DFT results

We ran LDA on CuNiSbS3 [P212121] and found that its calculated band gap is 0.37 eV.

When the (111) surface of Rb2MnI6 [Fm-3m] (6.4 Å film) is calculated with HISS, the maximum site-projected spin moment is 4.172 μ_B.

We ran PBEsol on tetragonal PtPd6Ag [P4/mmm] and found that its volume per atom is 14.8 Å^3/atom.

When the (110) surface of orthorhombic YSc2Cu [Cmcm] (8.5 Å film) is calculated with r²SCAN, the workfunction is 3.35 eV.

When a neutral vacant sulfur site (Va_{S}) (site 1 of 8) in trigonal Ta2WVS8 [P3m1] (36-atom cell) is calculated with rVV10, the D(E) averaged from about 0.4 eV below to about 0.4 eV above EF is 0.424 states/eV per atom, the spin polarization near the Fermi level is -12.21 %, the net spin magnetic moment per cell is 2.745 μ_B and the maximum site-projected spin moment is 0.844 μ_B.

When orthorhombic Sc2Pd2Ge3 [Cmcm] is calculated with LDA, the D(E) averaged from about 0.4 eV below to about 0.4 eV above EF is 0.465 states/eV per atom.

We ran PBEsol on Ga2AlB2P5 [Cm] and found that its onset energy of strong light absorption (abs. coeff. 10/μm) is 2.864 eV, its 589 nm reflectivity is 33.90 %, its real refractive index (589 nm) is 3.786, its 589 nm extinction coefficient is 0.066, its real refractive index (193 nm) is 1.434 and its 193 nm extinction coefficient is 3.115.

We ran r²SCAN on a film with its surfaces parallel to the (001) planes of ZrS2 (about 13 Å thick, with Se for the outermost S) and found that its calculated band gap is 0.21 eV.

When the (100) surface of TiTaCu [P4/nmm] (4.8 Å film) is calculated with r²SCAN, the calculated band gap is 0.00 eV.

When a neutral N vacancy (next to 4 Hf and 2 Mg) in MgHf3N4 [Pm-3m] (32-atom cell) is calculated with rev-vdW-DF2, the D(E) averaged from about 0.4 eV below to about 0.4 eV above EF is 0.187 states/eV per atom.

We ran PBEsol on tetragonal Ca4GeS5 [I4] and found that its volume per atom is 22.0 Å^3/atom.

When a neutral Zr vacancy (16-fold site) in ZrIrAs [Imm2] (24-atom cell, from the pure elements) is calculated with vdW-DF-cx (remark: doubtful: it includes the strain energy of another functional's geometry), the E_f is 4.40 eV.